TiGe2O6 (C2) / DFT-PBEsol / mean electron effective mass 1.33 m_e
rock-salt AgCl (Fm-3m), (001) slab, 8.4 Å thick film / DFT-PBE / ionization energy 5.60 eV; vs experimental value: AgCl (Fm-3m): ionisation energy 6 eV (photoemission threshold)
Ni7Co2Fe2Mn (Pmmm), Cu_Ni defect (site 2 of 5), Cu doping level: 14.3% / DFT-PBE / lattice constant a 3.549 Å / lattice constant b 3.620 Å / lattice constant c 10.53 Å / mean distance from the doped site to its 12 nearest neighbours 2.545 Å / change in volume per atom 0.832 %
B1 PbSe, (110) slab, 17.4 Å thick film / DFT-PBE / ionization energy 4.46 eV
Ru (Fm-3m), (111) surface, 8.7 Å film / DFT-PBEsol / mean distance to the nearest neighbour 2.587 Å / distance between the film's outermost nuclei 6.381 Å / shortest distance between two atoms 2.587 Å
pyrite IrO2 / MACE-MPA-0 (machine-learned potential) / formation energy -0.85 eV/atom; vs experimental value: IrO2 (TiO2 type, P42/mnm): formation enthalpy -57.7 kcal/mol, or -0.834 eV/atom (298 K)
BiSi2TaO8 (I-4m2) / HSE06@PBE / theoretical band gap 3.12 eV
Mn2Fe4CoNi (P4mm) / LAK / theoretical band gap 0.00 eV
SnTiSrBaO6 (Pmmm) / DFT-PBEsol / mean electron effective mass 0.40 m_e
WSSe (P-3m1), sheet, 1 layer / rSCAN (remark: doubtful: it includes the strain energy of another functional's geometry) / formation energy -0.74 eV/atom
ordered Hf0.5Ti0.5O2 (Cm), V_Hf× defect (site 2 of 2), 36-atom supercell, referenced to the pure elements / SevenNet-0+D3(BJ) (machine-learned potential) / formation energy 16.43 eV
Co2PtSi6 (Immm) / PET-OMat-S (machine-learned potential) / volume 13.9 Å³/atom
Sn2SeTe (R-3m) / DFT-PBEsol / lattice constant a 4.331 Å / lattice constant c 21.12 Å / density 6.447 g/cm³ / mean distance to the nearest neighbour 3.024 Å / shortest distance between two atoms 2.989 Å
beta-Sn (I41/amd), (001) slab, 6.3 Å thick film / DFT-PBEsol / surface energy 0.46 J/m2; vs experimental value: Sn (I41/amd): mean surface energy 0.685 J/m² (at the melting point)
TiMg2GeO6 (R3), Bi_Ti defect, substituted fraction x = 1/4 / DFT (LDA) / net spin moment of the cell 1 μB / largest spin moment on one atom 0.184 μB
ZnCdNBr (R3m), (11-20) slab, 5.2 Å thick film / SCAN / electron affinity 4.31 eV